- Rh7Ir (space group Fm-3m): r2SCAN modulus of rigidity 168 GPa, E 424 GPa
- ScFeAl (space group Amm2): r2SCAN modulus of rigidity 70 GPa, E 170 GPa
- MnN (space group F-43m): r2SCAN+rVV10 modulus of rigidity 38 GPa, E 105 GPa
- Ni3Sn-type ZrNi3: r2SCAN modulus of rigidity 78 GPa, E 205 GPa
- Bi2SeS2 (space group R-3m): r2SCAN+D4 modulus of rigidity 19 GPa, E 48 GPa
- BiTaO4 (space group Pnna): r2SCAN modulus of rigidity 49 GPa, E 126 GPa
- LaRuSi (space group P4/nmm): r2SCAN modulus of rigidity 41 GPa, E 103 GPa
- β-GaO(OH): r2SCAN modulus of rigidity 101 GPa, E 249 GPa
- YIr2Si2 (space group P4/nmm): r2SCAN modulus of rigidity 71 GPa, E 190 GPa
- Sc3TiN4 (space group Cmmm): r2SCAN modulus of rigidity 183 GPa, E 436 GPa
- DyAlCO (space group P6_3mc): r2SCAN modulus of rigidity 108 GPa, E 267 GPa
- Mo2CuAl5 (space group P4/mmm): r2SCAN modulus of rigidity 111 GPa, E 270 GPa